DFT results

compound, symmetry, theory, result
cesium zirconium selenide (Cs2ZrSe3), Cmcm, r²SCAN+rVV10, electron effective mass along c 0.27 mₑ; a-axis electron effective mass 3.2 mₑ; electron effective mass along b 8.2 mₑ
potassium thallium oxide (KTlO2), R-3m, DFT (r2SCAN), effective mass of electrons in the (001) plane 0.31 mₑ; electron effective mass along c 0.40 mₑ